Computed values

BiFeO4 (P2/c) by r2SCAN+U -> E_hull (compound itself excluded from the hull) 33 meV atom⁻¹
Tl2SiF6 (P-3m1) by DFT (r2SCAN) -> E_hull (compound itself excluded from the hull) -51 meV atom⁻¹
GaAlTe2 (Cmc2_1) by r2SCAN+rVV10 -> E_hull (compound itself excluded from the hull) 13 meV atom⁻¹, cohesive energy 3.38 eV per atom
LiLa2CoO6 (P21/c) by DFT (r2SCAN) -> E_hull (compound itself excluded from the hull) -9 meV atom⁻¹
Ni3Ge2Si (P2_1/c) by DFT (r2SCAN) -> E_hull (compound itself excluded from the hull) 29 meV atom⁻¹, density of states at the Fermi level 0.27 per eV per atom
Ag23PbHgO4(PO4)7 (P1) by r2SCANh -> E_hull (compound itself excluded from the hull) 29 meV atom⁻¹
Cs3Co2NbN4 (P-1) by DFT (r2SCAN) -> E_hull (compound itself excluded from the hull) 89 meV atom⁻¹
WMnIr2 (P4/mmm) by DFT (r2SCAN) -> E_hull (compound itself excluded from the hull) 8 meV atom⁻¹, density of states at the Fermi level 0.55 per eV per atom
Zr12CdTlC6Te4 (P-6) by DFT (r2SCAN) -> E_hull (compound itself excluded from the hull) 22 meV atom⁻¹, density of states at the Fermi level 0.19 per eV per atom
ZrIrAs (P63mc) by DFT (r2SCAN) -> E_hull (compound itself excluded from the hull) 53 meV atom⁻¹
LiGdHg22Cd8S32 (P-42m) by r2SCAN+rVV10 -> E_hull (compound itself excluded from the hull) 52 meV atom⁻¹
Ba5LaTh25P32 (P2/m) by DFT (r2SCAN) -> E_hull (compound itself excluded from the hull) 39 meV atom⁻¹, density of states at the Fermi level 0.42 per eV per atom
KNi4Sc16Ge4Te16 (P-6m2) by r2SCAN+rVV10 -> E_hull (compound itself excluded from the hull) 35 meV atom⁻¹, density of states at the Fermi level 0.28 per eV per atom
PtTe3 (P-3m1) by r2SCAN+rVV10 -> E_hull (compound itself excluded from the hull) 49 meV atom⁻¹, density of states at the Fermi level 0.25 per eV per atom
Bi2HgO4 (P-1) by r2SCAN+rVV10 -> E_hull (compound itself excluded from the hull) 34 meV atom⁻¹
Ir2InGa (P4/mmm) by DFT (r2SCAN) (remark: with spin-orbit coupling) -> E_hull (compound itself excluded from the hull) 42 meV atom⁻¹
Ca2Sc2O5 (R-3m) by r2SCAN+rVV10 -> E_hull (compound itself excluded from the hull) 137 meV atom⁻¹
Pt4Cu2ZnAl (P4/mmm) by DFT (r2SCAN) -> E_hull (compound itself excluded from the hull) -10 meV atom⁻¹, cohesive energy 5.05 eV per atom, density of states at the Fermi level 0.29 per eV per atom
W5ReSi12 (Cmme) by DFT (r2SCAN) -> E_hull (compound itself excluded from the hull) 29 meV atom⁻¹, cohesive energy 6.04 eV per atom, density of states at the Fermi level 0.13 per eV per atom
Ba24In15BiP32 (P1) by HSEsol (remark: with spin-orbit coupling) -> E_hull (compound itself excluded from the hull) 23 meV atom⁻¹
RbCuGaAlS4 (C2/c) by DFT (r2SCAN) -> E_hull (compound itself excluded from the hull) 2 meV atom⁻¹
MgZrAs2 (P-3m1) by DFT (r2SCAN) -> E_hull (compound itself excluded from the hull) -1 meV atom⁻¹, density of states at the Fermi level 0.22 per eV per atom
Rh5Bi8 (P-1) by r2SCAN+rVV10 -> E_hull (compound itself excluded from the hull) 35 meV atom⁻¹, density of states at the Fermi level 0.52 per eV per atom
Na2PtCuAl4Ge2 (I4/mmm) by DFT (r2SCAN) -> E_hull (compound itself excluded from the hull) 34 meV atom⁻¹, density of states at the Fermi level 0.08 per eV per atom